RP-phase Sr4Ti3O10 co-doped with 2 La at the Sr site and 2 Sc at the Ti site per 2 f.u., lowest-energy arrangement found, stress-free, in P1, axes from the undistorted RP structure with a ≤ b
functional: LDA
remark: not checked against measurements; the Ruddlesden-Popper cell can't hold tilts that may lower it
lattice parameter along the a axis: 3.875 angstrom
unit-cell edge length b: 3.881 angstrom
cell length c: 28.220 angstrom
volume per f.u.: 212.19 Å^3
average inter-octahedral bond angle at the shared anions: 163.6 deg
maximum absolute deviation of the lattice angles α, β, γ from 90°: 0.3 deg

h-BN-like Zn0.67Mg0.33O with 8.33% Al and 4.17% compensating vacancies on the cation sublattice, constrained to be planar, fully relaxed, single Zn26Mg16Al4O48 SQS
functional: PBEsol
remark: not checked against measurements
cell parameter a: 3.418 angstrom
c-axis length: 4.333 angstrom

cubic zinc-blende ZnS with 25% of the cations substituted by Mg, fully relaxed, single Zn36Mg12S48 SQS
functional: PBEsol
remark: not checked against measurements
cell parameter a: 5.429 angstrom

a (110) superlattice of perovskite SrTiO3 and CaTiO3, 3 and 1 cation planes in turn, stress-free, space group Pnc2, pseudocubic axes a ≤ b
functional: PBEsol
remark: not checked against measurements
lattice parameter along the a axis: 3.861 angstrom
unit-cell edge length b: 3.861 angstrom
cell length c: 3.905 angstrom
volume per f.u.: 58.23 Å^3
average inter-octahedral bond angle at the shared anions: 164.2 deg

Mg-Ti co-doped h-BN-like AlN (16.7% Mg, 16.7% Ti of cation sites), constrained to be planar, wz (0001) in-plane lattice, ε_∥ = -1%, 1 SQS, Al32Mg8Ti8N48
functional: LDA
remark: not checked against measurements
cell parameter a: 3.137 angstrom
c-axis length: 4.391 angstrom

Sc-substituted Zn0.67Mg0.33O in the zinc blende structure, 12.5% of cation sites, charge-balanced by empty cation sites (6.25% of cation sites), fully relaxed, single Zn23Mg16Sc6O48 SQS
functional: PBEsol
remark: not checked against measurements
cell parameter a: 4.573 angstrom

8-formula-unit SrHfO3 perovskite supercell with 6 Sn substituted for Hf, single SQS cell, stress σ = 0, SG P-1, pseudocubic setting with a ≤ b ≤ c
functional: LDA
remark: not checked against measurements
lattice parameter along the a axis: 4.006 angstrom
unit-cell edge length b: 4.014 angstrom
cell length c: 4.021 angstrom
volume per f.u.: 64.66 Å^3
average inter-octahedral bond angle at the shared anions: 156.1 deg
maximum absolute deviation of the lattice angles α, β, γ from 90°: 0.3 deg

Y-doped layered hexagonal AlN (8.33% of cation sites, layers held flat), wz (0001) in-plane lattice, ε_∥ = +1%, 1 SQS, Al44Y4N48
functional: r²SCAN
remark: not checked against measurements
cell parameter a: 3.202 angstrom
c-axis length: 4.477 angstrom

rutile TiO2 with 1 Sc for Ti and 1 Cl for O in 16 formula units, lowest arrangement found, stress-free, space group Cm, the ideal rutile cell's axes a ≤ b
functional: PBEsol
remark: not checked against measurements; the rutile cell can't hold a distortion that may lower it
lattice parameter along the a axis: 4.658 angstrom
unit-cell edge length b: 4.658 angstrom
cell length c: 2.971 angstrom
volume per f.u.: 32.20 Å^3
maximum absolute deviation of the lattice angles α, β, γ from 90°: 2.4 deg

Si,Ce-codoped polar orthorhombic Hf0.5Zr0.5O2 (Pca2₁) with 6.25% Si and 6.25% Ce on the cation sites, fully relaxed, single Hf14Zr14Si2Ce2O64 SQS
functional: PBEsol
remark: not checked against measurements
cell parameter a: 5.281 angstrom
cell parameter b: 5.055 angstrom
c-axis length: 5.065 angstrom

Mg-doped layered hexagonal BeO (25% of cation sites, layers held flat), fully relaxed, single Be36Mg12O48 SQS
functional: r²SCAN
remark: not checked against measurements
cell parameter a: 2.863 angstrom
c-axis length: 4.835 angstrom

Sr/Ge co-doped rocksalt AlN with 4.17% Sr and 4.17% Ge on the cation sites, fully relaxed, single Al44Sr2Ge2N48 SQS
functional: r²SCAN
remark: not checked against measurements
cell parameter a: 4.110 angstrom

Mg-Si co-doped h-BN-like AlN (8.33% Mg, 8.33% Si of cation sites), constrained to be planar, wz (0001) in-plane lattice, ε_∥ = +3%, 1 SQS, Al40Mg4Si4N48
functional: r2SCAN+rVV10
remark: not checked against measurements
cell parameter a: 3.202 angstrom
c-axis length: 4.251 angstrom

Zn0.67Mg0.33O in the zinc blende structure with Se on 4.17% of anion sites, fully relaxed, single Zn32Mg16O46Se2 SQS
functional: LDA
remark: not checked against measurements
cell parameter a: 4.538 angstrom